First-principles data

The (110) surface of rock-salt SrO in Fm-3m (7.2 Å film) was studied in DFT-LDA (remark: doubtful: it includes the strain energy of another functional's geometry), where its surface energy equals 1.3 J/m².
ScAlN2 (001) in I4_1/amd (6.3 Å film) was studied in LAK (remark: doubtful: it includes the strain energy of another functional's geometry), where its surface energy equals 1.4 J/m².
Within SevenNet-0 (machine-learned potential), SrAg2Si2 (100) in I4/mmm (4.4 Å film) is found to have a surface energy of 0.7 J/m².
B-type Sc2O3 (100) (17.2 Å film) was studied in rigid-ion Morse (force field), where its surface energy equals 1.5 J/m².
The (001) surface of B20 PtAl in P213 (4.9 Å film) was studied in PET-MAD-S 1.6 (machine-learned potential), where its surface energy equals 1.5 J/m².
Within GGA-PBE, rock-salt MgSe (001) (10.9 Å film) (remark: doubtful: it includes the strain energy of another functional's geometry) is found to have a surface energy of 0.4 J/m².
Within GGA-PBEsol, alpha-Ta2C (11-20) in P-3m1 (4.6 Å film) is found to have a surface energy of 3.7 J/m².
CoNiAl2 (100) in Pmma (4.0 Å film) was studied in GGA-PBE (remark: doubtful: it includes the strain energy of another functional's geometry), where its surface energy equals 1.9 J/m².
NaNO2 (010) in Imm2 (10.8 Å film) was studied in GGA-PBE (remark: doubtful: it includes the strain energy of another functional's geometry), where its surface energy equals 0.3 J/m².
Within PET-OMAD-S (machine-learned potential), ZrTiS4 (010) in P2_1/m (3.7 Å film) is found to have a surface energy of 0.4 J/m².
body-centered cubic Mo (001) (6.3 Å film) was studied in PET-OMAD-S (machine-learned potential), where its surface energy equals 3.5 J/m². Measurements on Mo (Im-3m) find a mean surface energy of 1.96 J/m² (at melting point).
The (010) facet of zuktamrurite (FeP2) (16.9 Å film) was studied in GGA-PBE (remark: doubtful), where its surface energy equals 1.7 J/m².
Pd2GaSb (100) in Pmn2_1 (7.5 Å film) was studied in GGA-PBEsol, where its surface energy equals 1.1 J/m².
Within GGA-PBE, fct CoPt (110) (9.4 Å film) (remark: doubtful: it includes the strain energy of another functional's geometry) is found to have a surface energy of 2.1 J/m².
Within revPBE, L12 TiZn3 (111) (4.5 Å film) is found to have a surface energy of 1.4 J/m².
Within GGA-PBEsol, the (110) surface of fluorite-type PtAl2 in Fm-3m (12.5 Å film) is found to have a surface energy of 1.5 J/m².
The (010) surface of Pt2GeCO2 in Pc (16.2 Å film) was studied in GGA-PBE (remark: doubtful: it includes the strain energy of another functional's geometry), where its surface energy equals 0.6 J/m².
Cd2AsBr (11-20) in P3m1 (6.2 Å film) was studied in GGA-PBEsol, where its surface energy equals 0.4 J/m².
Within GGA-PBE, the (010) surface of La3LuO6 in Cm (5.8 Å film) (remark: doubtful: it includes the strain energy of another functional's geometry) is found to have a surface energy of 1.0 J/m².
NbPt2 (010) in Immm (9.9 Å film) was studied in GGA-PBE, where its surface energy equals 2.7 J/m².
Within DFT-LDA, h-BN-type MgO (10-10) (15.1 Å film) (remark: doubtful: it includes the strain energy of another functional's geometry) is found to have a surface energy of 1.3 J/m². Experimentally, MgO (Fm-3m) has a mean surface energy of 1 J/m² (298 K).
Within GGA-PBE, Nb2Se3 (010) in P2_1/m (3.4 Å film) is found to have a surface energy of 0.6 J/m².
Within GGA-PBEsol, CoNiCu (11-20) in P3m1 (3.7 Å film) is found to have a surface energy of 2.5 J/m².
Within optB86b-vdW, cubic InP (110) in F-43m (16.8 Å film) (remark: doubtful: it includes the strain energy of another functional's geometry) is found to have a surface energy of 0.8 J/m². In experiments on it, the surface energy is 0.86 J/m² (single crystal, (110) face, indentation bend fracture).